the reaction Ir(acac)3* → Ir(CH3C(O)CC(CH3)O)(acac)2* + H* on Ir(111) precovered with 15.5 Si per nm², 1.61 nm² cell, acac: acetylacetonate by RPBE//rev-vdW-DF2 (remark: it binds differently on the clean surface; the clean surface's cell may differ in width) -> change in transition-state energy from the clean surface, with both energies relative to the gas 0.89 eV
the reaction MoO(NH)* → Mo(NH)* + O* on Mo/N-terminated β-Mo2N(001) by RPBE//rev-vdW-DF2 (remark: this method puts whole depositions too far uphill; the program warned about an electronic state) -> reaction energy with each species adsorbed separately 1.76 eV
gaseous MoCl2(PMe3)2, name: dichlorobis(trimethylphosphine)molybdenum by ωB97M-V//ωB97X-D3(BJ) (remark: a ground state's spin is unsure) -> spin multiplicity of the ground state 5
amorphous In<sub>2</sub>O<sub>3</sub>, O atom (bonded to 3 In; 3.71 Å from the defect) at interstitial H (charge +1; as a hydroxyl; nearest metals In at 2.7 Å, In at 2.7 Å, In at 2.7 Å, In at 2.8 Å and In at 2.9 Å) by r²SCAN (remark: not checked against measurements; a learned potential made the glass; without the cell's charged background, about 0.2 eV higher per unit of positive charge; with the core hole its sign may differ) -> initial-state O 1s core-level binding energy shift relative to the O average in the defect-free film 0.02 eV, initial-state oxygen 1s core-electron binding energy minus that of the same atom without the defect 0.01 eV